Computed values

At the HSE06+D3(BJ) level, iodine substituting for sulfur (3-fold site) in Bi3S4 [R-3m, No. 166] (1 of 16 replaced) shows a substitution energy E_sub of 0.45 eV. According to r²SCAN+SOC, Ta2W3Mo2 [R-3m] has a DOS within ~0.2 eV of E_F of 0.374 states/eV per atom. At the r²SCAN level, a GaIrRhZn(110) slab [F-43m, No. 216] (d_slab = 4.2 Å) shows a DOS within ~0.2 eV of E_F of 0.815 states/eV per atom. According to r²SCAN, cadmium substituting for aluminum in AlB2BiO6 [C2, No. 5] (1 of 4 replaced) has a net spin magnetic moment per cell of 1 μ_B and a maximum site-projected spin moment of 0.208 μ_B.